Crystal & Space group & System & Functional & Remark & Result \\
\hline
AgPd2Sc2 & P4/mbm & - & r2SCAN & - & D(E) averaged from about 0.4 eV below to about 0.4 eV above EF 0.674 states/eV per atom \\
AlIn7 & Fm-3m & thallium substitutional on indium (next to 12 In), site fraction 1/28 & HSE12s & doubtful & D(E) averaged from about 0.4 eV below to about 0.4 eV above EF 0.537 states/eV per atom \\
Hf2TaS3Te3 & - & Bi substituting for Te (site 2 of 3) in a sheet, 1 in 9 & r2SCAN+D3(BJ) & - & D(E) averaged from about 0.4 eV below to about 0.4 eV above EF 0.378 states/eV per atom \\
AuPdZr4 & P4/mmm & - & PBEsol & - & D(E) averaged from about 0.4 eV below to about 0.4 eV above EF 0.653 states/eV per atom; isotropic shear modulus μ (Hill approximation) 49.36 GPa; Young's modulus E in the Hill approximation 131.9 GPa; elastic tensor component C11 206.2 GPa; elastic tensor component C12 86.56 GPa; elastic tensor component C13 117.8 GPa \\
CN7Zr8 & P4/mmm & - & HISS & - & D(E) averaged from about 0.4 eV below to about 0.4 eV above EF 0.247 states/eV per atom \\
PtPd2Ag3 & P-3m1 & - & HSE06 & doubtful & D(E) averaged from about 0.4 eV below to about 0.4 eV above EF 0.403 states/eV per atom \\
Ge2NSc4 & I4/mmm & - & optB88-vdW & - & D(E) averaged from about 0.4 eV below to about 0.4 eV above EF 0.666 states/eV per atom \\
CaPtSb & Pnma & silicon substitutional on antimony, site fraction 1/8 & PBEsol & - & D(E) averaged from about 0.4 eV below to about 0.4 eV above EF 0.387 states/eV per atom \\